Computed values

formula	symmetry	functional	enthalpy of formation [eV atom⁻¹]
PS2	C2	r²SCAN+rVV10	-0.12
hexagonal Hf2Ta3Ru intermetallic	P63/mmc	r2SCAN meta-GGA	-0.28